Simulation summary

At the r2SCAN meta-GGA level, Rh<sub>2</sub>Mg<sub>2</sub>P (space group P4/mbm) shows a states at the Fermi level per eV per atom of its element (Rh 4d) of 0.51 and a states at the Fermi level per eV per atom of its element (P 3p) of 0.45.
At the r2SCAN meta-GGA level, NiRhIrPt (space group P4mm) shows a states at the Fermi level per eV per atom of its element (Ni 3d) of 0.84, a states at the Fermi level per eV per atom of its element (Rh 4d) of 1.01, a states at the Fermi level per eV per atom of its element (Ir 5d) of 1.00 and a states at the Fermi level per eV per atom of its element (Pt 5d) of 0.58.
At the r2SCAN meta-GGA level, RuNb<sub>2</sub>Si<sub>2</sub> (space group P4/mbm) shows a states at the Fermi level per eV per atom of its element (Nb 4d) of 0.35, a states at the Fermi level per eV per atom of its element (Ru 4d) of 0.12 and a states at the Fermi level per eV per atom of its element (Si 3p) of 0.019.
According to r2SCAN meta-GGA, BaCa10Mg2 (space group Fmmm) has a states at the Fermi level per eV per atom of its element (Ba 5d) of 1.32 and a states at the Fermi level per eV per atom of its element (Ca 3d) of 0.84.
According to r2SCAN meta-GGA, Pd<sub>12</sub>La<sub>4</sub>P (space group I4mm) has a states at the Fermi level per eV per atom of its element (La 5d) of 0.21, a states at the Fermi level per eV per atom of its element (La 4f) of 0.027, a states at the Fermi level per eV per atom of its element (Pd 4d) of 0.10 and a states at the Fermi level per eV per atom of its element (P 3p) of 0.43.
At the r2SCAN meta-GGA level, InMgSr<sub>2</sub> (space group Fm-3m) shows a states at the Fermi level per eV per atom of its element (Sr 4d) of 0.60, a states at the Fermi level per eV per atom of its element (In 5s) of 0.024 and a states at the Fermi level per eV per atom of its element (In 5p) of 0.99.
At the r2SCAN meta-GGA level, Fe2Ni3Al (space group Cmmm) shows a states at the Fermi level per eV per atom of its element (Fe 3d) of 0.64, a states at the Fermi level per eV per atom of its element (Ni 3d) of 0.36 and a states at the Fermi level per eV per atom of its element (Al 3p) of 0.21.
According to r2SCAN+rVV10, Au<sub>4</sub>Ba<sub>3</sub>Sb<sub>2</sub> (space group C2/m) has a states at the Fermi level per eV per atom of its element (Ba 5d) of 0.21, a states at the Fermi level per eV per atom of its element (Au 5d) of 0.071, a states at the Fermi level per eV per atom of its element (Sb 5s) of 0.015 and a states at the Fermi level per eV per atom of its element (Sb 5p) of 0.39.
At the r2SCAN meta-GGA level, Ga<sub>2</sub>Zn<sub>8</sub>Ni (space group C2/m) shows a states at the Fermi level per eV per atom of its element (Ni 3d) of 0.31, a states at the Fermi level per eV per atom of its element (Zn 3d) of 0.008, a states at the Fermi level per eV per atom of its element (Ga 4s) of 0.071 and a states at the Fermi level per eV per atom of its element (Ga 4p) of 0.33.
According to r2SCAN meta-GGA, GaCaSi (space group P6<sub>3</sub>/mmc) has a states at the Fermi level per eV per atom of its element (Ca 3d) of 0.43, a states at the Fermi level per eV per atom of its element (Ga 4s) of 0.031, a states at the Fermi level per eV per atom of its element (Ga 4p) of 0.24 and a states at the Fermi level per eV per atom of its element (Si 3p) of 0.16.
At the r2SCAN meta-GGA level, Y2HfCu4Ge4 (space group Immm) shows a states at the Fermi level per eV per atom of its element (Y 4d) of 0.35, a states at the Fermi level per eV per atom of its element (Hf 5d) of 0.71, a states at the Fermi level per eV per atom of its element (Cu 3d) of 0.078, a states at the Fermi level per eV per atom of its element (Ge 4s) of 0.016 and a states at the Fermi level per eV per atom of its element (Ge 4p) of 0.19.
At the r2SCAN meta-GGA level, Rh<sub>5</sub>Fe<sub>2</sub>Ge (space group Pbam) shows a states at the Fermi level per eV per atom of its element (Fe 3d) of 0.25, a states at the Fermi level per eV per atom of its element (Rh 4d) of 0.45, a states at the Fermi level per eV per atom of its element (Ge 4s) of 0.047 and a states at the Fermi level per eV per atom of its element (Ge 4p) of 0.14.
According to r2SCAN meta-GGA, ZrNi9Zn2 (space group P4/mmm) has a states at the Fermi level per eV per atom of its element (Zr 4d) of 0.27, a states at the Fermi level per eV per atom of its element (Ni 3d) of 0.64 and a states at the Fermi level per eV per atom of its element (Zn 3d) of 0.019.
According to r2SCAN meta-GGA, AlGaZn<sub>2</sub>Sr (space group Imm2) has a states at the Fermi level per eV per atom of its element (Sr 4d) of 0.41, a states at the Fermi level per eV per atom of its element (Zn 3d) of 0.009, a states at the Fermi level per eV per atom of its element (Ga 4s) of 0.025, a states at the Fermi level per eV per atom of its element (Ga 4p) of 0.41 and a states at the Fermi level per eV per atom of its element (Al 3p) of 0.28.
According to r2SCAN meta-GGA, Cu<sub>15</sub>Pd<sub>2</sub>Sr<sub>2</sub> (space group R-3m) has a states at the Fermi level per eV per atom of its element (Sr 4d) of 0.35, a states at the Fermi level per eV per atom of its element (Pd 4d) of 0.21 and a states at the Fermi level per eV per atom of its element (Cu 3d) of 0.091.
According to r2SCAN meta-GGA, NiFe<sub>6</sub>Ge (space group C2/m) has a states at the Fermi level per eV per atom of its element (Fe 3d) of 0.69, a states at the Fermi level per eV per atom of its element (Ni 3d) of 0.80, a states at the Fermi level per eV per atom of its element (Ge 4s) of 0.049 and a states at the Fermi level per eV per atom of its element (Ge 4p) of 0.28.